Simulation summary

With PBEsol + Landauer transport, we obtain for Mn solute at the Σ9 (221)[1-10] STGB in bcc Mo (on Mo sites, solute coverage 3.36 atoms/nm²) (remark: the same calculation in r2SCAN missed its lab check on pure metals' clean boundaries; the functionals differ widely on the added resistance; what a magnetic solute adds depends strongly on the functional; the functionals differ on the solute's moment; may not be converged; its magnetic state is unsure) a spin-up areal resistance of 1.51 fΩ m² and a spin-down specific resistance of 1.51 fΩ m².
With LAK on r2SCAN geometries, we obtain for a Zn atom (neighbours O at 1.86, 1.87 and 1.95 Å; nearest metal Zn at 2.56 Å; 2.09 Å from the defect) at an O vacancy (charge +2; the missing O was bonded to 1 In and 2 Zn; nearest metals Zn at 2.1 Å, Zn at 2.1 Å, In at 2.5 Å, In at 3.4 Å and Zn at 3.5 Å) in In-Zn-O in the amorphous phase (In:Zn at. ratio 1:1) (remark: such values missed their lab check; a learned potential made the glass) a QCC C_Q for Zn-67 of 49.3 MHz and an asymmetry parameter of the nuclear quadrupole interaction of 0.45.
Calculations on an O atom (bonded to 3 Ga at 1.85 to 1.92 Å) (the higher in coupling of 2 such) in Ga$_{2}$O$_{3}$ in the amorphous phase (pristine structure from quench run 6) with HSE06 on r2SCAN geometries (remark: such values missed their lab check; a learned potential made the glass) yield a NQCC C_Q for ¹⁷O of 6.55 MHz.
With DFT-LDA, we obtain for cation-codoped polar orthorhombic HfO$_{2}$ containing Sc (12.5% of cation sites) and Mo (6.25% of cation sites) (σ = 0, single SQS configuration, Hf$_{26}$Sc$_{4}$Mo$_{2}$O$_{64}$) (remark: not checked against measurements) a B$_{VRH}$ of 212 GPa and a modulus of rigidity (Hill average) of 110 GPa.
With r2SCAN ΔSCF, we obtain for the vacancy-N pair (V$_{\mathrm{O}}$–N$_{\mathrm{O}}$) in alpha-OSn (charge +1, atom: Sn with 1 N at 2.15 Å and 2 O at 2.15 to 2.21 Å, 2.2 Å from the defect) (remark: such values missed their lab check, which had only other elements) a Sn 3d binding energy shift with respect to the pristine bulk of -0.09 eV, a Sn 3d initial-state CLS vs. defect-free bulk of 0.09 eV and a final-state relaxation contribution to the Sn 3d BE shift from the perfect-lattice value of -0.18 eV.
With r2SCAN+rVV10 + transition-state theory with a kT/h prefactor, we obtain for an O vacancy in the near-interface region of SiO$_{2}$ on polar-face 4H-SiC (3.1 Å into the amorphous SiO2 from interface 1, the Si face, (0001), of 4H-SiC against SiO2, total charge 0, reaction: Si-Si + NH3 → Si-NH2 + H-Si) (remark: one path at one site in one model; the bonds that change differ from those named; an end point may not be fully relaxed; the products have a lower arrangement; not checked against measurements) a log10(k$_{rev}$/s⁻¹) with zero-point energy correction at 125 °C of -12.6 and a log10(k$_{rev}$/s⁻¹) with zero-point energy correction at 400 °C of -2.0.
With PBEsol on HSE06 geometries, we obtain for the N-Fe pair (N$_{\mathrm{i}}$–Fe$_{\mathrm{Ga}}$) in alpha-GaN (charge +1, spin 5/2, about C1 symmetry, nucleus: Ga with 4 N at 1.89 to 2.09 Å, 3.48 Å from the atom with the most spin) (remark: a state with opposed spins is lower; not HSE06's ground state; the isotropic part lacks core polarization) a Fermi contact term for ⁶⁹Ga of 17.2 MHz and a dipolar hyperfine coupling T(⁶⁹Ga) (A∥ = A$_{iso}$ + 2T) of 3.34 MHz.
Calculations on the third transition state in the aqueous cleavage of the Si-N bond of SiF3-NHSiH3 (a cluster model of silicon nitride) by water (4 further explicit waters, in pure water, associative path; at this point: H transfer) with ωB97M-V/SMD//B3LYP-D4 yield a Wiberg bond order (WBO) of the silicon–nitrogen bond to the leaving group of 0.61, an IAO charge on the central Si atom of 1.98 e and a net atomic charge of the leaving N from IAO population analysis of -1.08 e.
With r2SCAN + T-matrix and Boltzmann transport, we obtain for Ta substituting for C (Ta$_{\mathrm{C}}$) in 4H-CSi (4H polytype, C k site, charge state +3, off-site Ta resembling an interstitial-vacancy pair, free-carrier scattering neglected, defect concentration 1×10²⁰ cm⁻³, directionally averaged) (remark: this method missed its lab check on dopants that give free carriers; the defect's scattering is probably a little low) a κ$_{L}$ at 200 K of 135 W/(m K), a κ$_{L}$ at 400 K of 75.6 W/(m K) and a κ$_{L}$ at 600 K of 57.6 W/(m K).
With rev-vdW-DF2, we obtain for NH$_{3}$* → NH$_{2}$* + H* on Ru(0001) with 1.3 hfac ligands per nm² preadsorbed (1.59 nm² cell, hfac: hexafluoroacetylacetonate) (remark: this method missed its lab check on clean surfaces' barriers) an activation energy (E$_{a}$) relative to the adsorbed reactant state of 1.56 eV and a reverse E$_{a}$ relative to isolated adsorbed products of 1.32 eV.
Calculations on the reaction Ga(C2H5)3(g) + NH2* → NH(Ga(C2H5)2)* + C2H6(g) (exchange with a surface group; the two bonds swap partners) at a surface Al atom on H-passivated AlN(0001), except at the reaction site (three-quarters of the surface atoms H-terminated, an adjacent Al among them, A = 1.00 nm² per cell) with r2SCAN+rVV10 (remark: not checked against measurements; a higher saddle may lie on the way; a lower path may exist; the saddle covers only a later part of the step; the saddle may be that of another motion; the surface rearranged as it relaxed) yield an activation barrier from an intermediate of 1.30 eV, an apparent activation energy (TS relative to the separated reactants) of -1.14 eV and a max(E$_{j}$ − E$_{i}$) over all states i and later states j of the reaction path, including the desorbed state of 1.64 eV.
With PBEsol on rescaled r2SCAN geometries, we obtain for the B–vacancy complex in Hf [P6$_{3}$/mmc] (6-fold Hf-coordinated B, including the cost of creating the vacancy, α-rhombohedral B reference state) (remark: not checked against measurements; a site further from the vacancy may bind it more) an E$_{sol}$ (no ZPE) of 2.01 eV.